r²SCAN run on Mn4KO5F (space group P-4m2) finished: magnetic moment = 0.00 μB per atom